Be₃P₂ (beryllium phosphide) (space group P4₂/nmc), for T = 600 K by r²SCAN → median free path ℓ of the phonons that carry heat 20 nm, median speed of heat-carrying phonons 4.7 km s⁻¹, median relaxation time of heat-carrying phonons 3.8 ps
BaSi₆ON₈ (space group Imm2), for T = 600 K by r²SCAN → median free path ℓ of the phonons that carry heat 7.2 nm, median speed of heat-carrying phonons 3.6 km s⁻¹, median relaxation time of heat-carrying phonons 2.2 ps
Mg4TiN4 (space group P-1), at 600 K by r²SCAN → median free path ℓ of the phonons that carry heat 19 nm, median speed of heat-carrying phonons 4.9 km s⁻¹, median relaxation time of heat-carrying phonons 3.5 ps
MgAlB14 (space group Imma), at 600 K by r²SCAN → median free path ℓ of the phonons that carry heat 7.9 nm, median speed of heat-carrying phonons 5.3 km s⁻¹, median relaxation time of heat-carrying phonons 1.5 ps
NbVO₄ (space group C2/m), for T = 600 K by r2SCAN+U → median free path ℓ of the phonons that carry heat 20 nm, median speed of heat-carrying phonons 3.5 km s⁻¹, median relaxation time of heat-carrying phonons 4.7 ps
Gd3AlVS7 (space group P63), at 600 K by r²SCAN → median free path ℓ of the phonons that carry heat 18 nm, median speed of heat-carrying phonons 2.3 km s⁻¹, median relaxation time of heat-carrying phonons 7.1 ps
Y₂Te₃ (yttrium(III) telluride) (space group C2/m), for T = 600 K by r2SCAN+rVV10 → median free path ℓ of the phonons that carry heat 25 nm, median speed of heat-carrying phonons 1.7 km s⁻¹, median relaxation time of heat-carrying phonons 12 ps
MgTiF6 (space group R-3), at 300 K by r²SCAN → median free path ℓ of the phonons that carry heat 4.7 nm, median speed of heat-carrying phonons 2.5 km s⁻¹, median relaxation time of heat-carrying phonons 2.0 ps
SnVO4 (space group Cmmm), at 600 K by r2SCAN+U → median free path ℓ of the phonons that carry heat 12 nm, median speed of heat-carrying phonons 4.0 km s⁻¹, median relaxation time of heat-carrying phonons 2.8 ps
MgMnGa₄Se₈ (space group P4̄), for T = 300 K by r2SCAN+rVV10 → median free path ℓ of the phonons that carry heat 91 nm, median speed of heat-carrying phonons 2.1 km s⁻¹, median relaxation time of heat-carrying phonons 39 ps
Sr₃Bi₂ (tristrontium dibismuthide) (space group R3̄), for T = 300 K by r2SCAN+rVV10 → median free path ℓ of the phonons that carry heat 25 nm, median speed of heat-carrying phonons 1.6 km s⁻¹, median relaxation time of heat-carrying phonons 14 ps
ZnIn₂CrO₆ (space group P1), for T = 600 K by r2SCAN+U → median free path ℓ of the phonons that carry heat 17 nm, median speed of heat-carrying phonons 3.0 km s⁻¹, median relaxation time of heat-carrying phonons 5.1 ps
MnPSe4 (space group C2/m), at 600 K by r2SCAN+rVV10 → median free path ℓ of the phonons that carry heat 18 nm, median speed of heat-carrying phonons 2.5 km s⁻¹, median relaxation time of heat-carrying phonons 6.5 ps
pyrochlore Pt₂In₂O₇, for T = 600 K by r²SCAN → median free path ℓ of the phonons that carry heat 58 nm, median speed of heat-carrying phonons 3.3 km s⁻¹, median relaxation time of heat-carrying phonons 19 ps
orthorhombic perovskite strontium hafnate (space group Pnma), for T = 300 K by r²SCAN → median free path ℓ of the phonons that carry heat 15 nm, median speed of heat-carrying phonons 2.7 km s⁻¹, median relaxation time of heat-carrying phonons 6.0 ps
Ca₂AlSbO₆ (space group P2₁/c), for T = 300 K by r²SCAN → median free path ℓ of the phonons that carry heat 47 nm, median speed of heat-carrying phonons 4.2 km s⁻¹, median relaxation time of heat-carrying phonons 9.6 ps
Cu₂GaBSe₄ (space group I4̄), for T = 300 K by r²SCAN → median free path ℓ of the phonons that carry heat 120 nm, median speed of heat-carrying phonons 2.5 km s⁻¹, median relaxation time of heat-carrying phonons 43 ps
beta-aluminum fluoride, for T = 600 K by r²SCAN → median free path ℓ of the phonons that carry heat 3.3 nm, median speed of heat-carrying phonons 3.3 km s⁻¹, median relaxation time of heat-carrying phonons 1.3 ps
InP₄N₇ (space group Pmn2₁), for T = 300 K by r²SCAN → median free path ℓ of the phonons that carry heat 10 nm, median speed of heat-carrying phonons 2.6 km s⁻¹, median relaxation time of heat-carrying phonons 4.0 ps
2H-tin disulfide, for T = 600 K by r2SCAN+rVV10 → median free path ℓ of the phonons that carry heat 29 nm, median speed of heat-carrying phonons 3.1 km s⁻¹, median relaxation time of heat-carrying phonons 7.8 ps
Sr3BN3 (space group P4/mmm), at 600 K by r²SCAN → median free path ℓ of the phonons that carry heat 5.8 nm, median speed of heat-carrying phonons 2.7 km s⁻¹, median relaxation time of heat-carrying phonons 2.3 ps
CuAl₂O₄ (copper aluminate) (space group I4₁/amd), for T = 300 K by r²SCAN → median free path ℓ of the phonons that carry heat 8.2 nm, median speed of heat-carrying phonons 4.0 km s⁻¹, median relaxation time of heat-carrying phonons 2.3 ps
ordered Mg₀.₇₅Cd₀.₂₅O (space group Pmn2₁), for T = 300 K by r²SCAN → median free path ℓ of the phonons that carry heat 200 nm, median speed of heat-carrying phonons 3.0 km s⁻¹, median relaxation time of heat-carrying phonons 59 ps
MnFeGaO₄ (space group Imma), for T = 300 K by r2SCAN+U → median free path ℓ of the phonons that carry heat 130 nm, median speed of heat-carrying phonons 3.8 km s⁻¹, median relaxation time of heat-carrying phonons 30 ps